TM run on PdNiGe in P4/nmm, Ga substituting for Ni, 25% Ga finished: electronic density of states near the Fermi level (within about 0.4 eV) = 0.541 states/eV per atom
vdW-DF2 run on hexagonal TaW2MoN4 in P-6m2, (11-20) surface plane, d_slab = 7.1 Å finished: theoretical energy gap = 0.00 eV
r2SCAN+D3(BJ) run on monoclinic MoWVReS8 in Cm finished: theoretical energy gap = 0.60 eV
r2SCAN+D3(BJ)-ATM run on monoclinic In5AsSb4 in Cm, (010) surface plane, d_slab = 9.1 Å finished: valence band maximum below the vacuum level = 4.85 eV
HSE run on tetragonal Cd3La4Ge in P4/mmm finished: electronic density of states near the Fermi level (within about 0.4 eV) = 0.745 states/eV per atom
HSE run on rhombohedral In3GaAl2N6 in R3, neutral vacant indium site (VIn), 24 atoms/cell finished: theoretical largest energy gap near the Fermi level = 0.635 eV, theoretical energy separation between the highest filled and lowest empty states = 0.635 eV, total magnetic moment per cell = 3 μ_B, maximum local spin moment = 0.647 μ_B
revPBE0 run on chalcopyrite silver gallium selenide in I-42d, aluminum on the gallium site (AlGa), site fraction 1/8 finished: theoretical largest energy gap near the Fermi level = 2.179 eV, theoretical energy separation between the highest filled and lowest empty states = 2.179 eV [lab value: undoped AgGaSe2 (I-42d): band gap = 1.8 eV]
r²SCAN run on monoclinic Hf6N5 in C2/m, (110) surface plane, d_slab = 4.6 Å finished: theoretical energy gap = 0.00 eV
GGA-PBEsol run on MgTaRh2 in I4/mmm, (100) surface, 4.2 Å film finished: electron work function = 4.32 eV
HSE run on rhombohedral Sc4HfAl2 in R-3m, (11-20) surface plane, d_slab = 9.6 Å finished: electron work function = 3.62 eV
vdW-DF2 run on hexagonal Sc3RuCo2Sn3 in P-62m, (10-10) surface plane, d_slab = 19.2 Å finished: electronic density of states near the Fermi level (within about 0.2 eV) = 0.699 states/eV per atom, spin polarization ratio near the Fermi energy = -1.57 %, maximum local spin moment = 0.365 μ_B
TASK run on trigonal Ca2H3Br in P-3m1, neutral native calcium interstitial (Ca(i)), 54 atoms/cell finished: theoretical largest energy gap near the Fermi level = 2.479 eV, theoretical energy separation between the highest filled and lowest empty states = 0.910 eV